Computed values

We ran RPBE//rev-vdW-DF2 on Mo(OH)Cl4* dissociation to MoCl4* and OH* on the silicon-terminated hexagonal MoSi2(10-11) surface (remark: the surface itself rearranges) and found that its E_a from the adsorbed reactant is 0.63 eV.
We ran RPBE//rev-vdW-DF2 on the reaction Ru(C2H5)Cp(CO)2* → Ru(C2H4)Cp(CO)2* + H* on Ru(0001) precovered with 1.3 (Cp) per nm² (1.59 nm² cell) and found that its E_a from the adsorbed reactant is 1.08 eV, its E_TS relative to the gas-phase reactant is 0.88 eV and its change in transition-state energy from the clean surface, with both energies relative to the gas is 0.24 eV.
When the surface reaction Ir(CO)4_ads → Ir(CO)3_ads + CO_ads over Ir(111) is calculated with r²SCAN+rVV10//rev-vdW-DF2 (remark: the same calculation in rev-vdW-DF2 missed its lab check; a ligand is bound by another atom than usual), the E_a from the adsorbed reactant is 0.10 eV.
We ran r²SCAN+rVV10//rev-vdW-DF2 on BHBr2* → BHBr* + Br* on Mo(321) (remark: the same calculation in rev-vdW-DF2 missed its lab check) and found that its E_a from the adsorbed reactant is 0.02 eV and its E_TS relative to the gas-phase reactant is -3.15 eV.
When the reaction OH* → H* + O* on Al/Sc-terminated Al3Sc(111) is calculated with rev-vdW-DF2 (remark: this method missed its lab check), the E_a from the adsorbed reactant is 0.89 eV.
When the surface reaction P(CH3)2_ads → PCH3_ads + CH3_ads over Cu(111) is calculated with r²SCAN+rVV10//rev-vdW-DF2 (remark: the same calculation in rev-vdW-DF2 missed its lab check), the E_a from the adsorbed reactant is 1.25 eV.
We ran optB88-vdW//rev-vdW-DF2 on the dissociation AlH2(acac)* → AlH2* + acac* on the Al/Co-terminated CoAl(110) surface (acac: acetylacetonate) (remark: the same calculation in rev-vdW-DF2 missed its lab check; a much lower path may exist) and found that its E_a from the adsorbed reactant is 1.94 eV and its E_TS relative to the gas-phase reactant is -1.43 eV.
We ran r²SCAN+rVV10//rev-vdW-DF2 on SiF2N(CH3)2(a) → SiFN(CH3)2(a) + F(a) on the Si-terminated (10-12) face of NbSi2 (remark: the same calculation in rev-vdW-DF2 missed its lab check) and found that its E_a from the adsorbed reactant is 1.23 eV.
We ran RPBE//rev-vdW-DF2 on the reaction Ti(NH3)Br2* → TiBr2* + NH3* on N/Ti-terminated TiN(100) and found that its E_a from the adsorbed reactant is 0.34 eV.
We ran RPBE//rev-vdW-DF2 on the reaction CHNH2* → NH2* + CH* on Ni-terminated δ-Ni2Si(100) (axes b < a < c) and found that its E_a from the adsorbed reactant is 1.38 eV.
We ran optB88-vdW//rev-vdW-DF2 on the reaction Rh(acac)(CO)2* → Rh(CH3C(O)CHC(CH2)O)(CO)2* + H* on Rh(111) (acac: acetylacetonate) (remark: the same calculation in rev-vdW-DF2 missed its lab check) and found that its E_a from the adsorbed reactant is 0.43 eV and its E_TS relative to the gas-phase reactant is -2.84 eV.
When the reaction cod* → cyclo[CH2CH2CHCHCH2CHCHCH]* + H* on Al/Ir-terminated IrAl(110) (cod: 1,5-cyclooctadiene) is calculated with r²SCAN+rVV10//rev-vdW-DF2 (remark: the same calculation in rev-vdW-DF2 missed its lab check), the E_a from the adsorbed reactant is 0.83 eV and the E_TS relative to the gas-phase reactant is -1.41 eV.
We ran RPBE//rev-vdW-DF2 on the reaction MoO(NH2)Cl2* → MoO(NH2)Cl* + Cl* on Mo/N-terminated β-Mo2N(001) (remark: the program warned about an electronic state) and found that its E_a from the adsorbed reactant is 0.54 eV.
We ran rev-vdW-DF2 on the CH3CH(CH2)CH3 detachment step on Al–Ni-terminated NiAl(110) (AlCp(CH3CH(CH2)CH3)2* → AlCp(CH3CH(CH2)CH3)* + CH3CH(CH2)CH3*) (remark: this method missed its lab check; the saddle has no imaginary mode on a rigid slab) and found that its E_a from the adsorbed reactant is 0.09 eV and its E_TS relative to the gas-phase reactant is -1.05 eV.
When the reaction AlH(CH3)F* → Al(CH3)F* + H* on Al-terminated γ-TiAl(110) is calculated with rev-vdW-DF2 (remark: this method missed its lab check), the E_a from the adsorbed reactant is 0.01 eV and the E_TS relative to the gas-phase reactant is -1.85 eV.
When H loss from cyclo[CH(SiH3)CHCHCHCH]* to the surface, giving cyclo[CH(SiH2)CHCHCHCH]* + H*, on Co/Si-terminated CoSi2(110) is calculated with rev-vdW-DF2 (remark: this method missed its lab check; it probably has a faster way to split; DFT didn't follow the whole path), the E_a from the adsorbed reactant is 0.17 eV and the E_TS relative to the gas-phase reactant is -1.25 eV.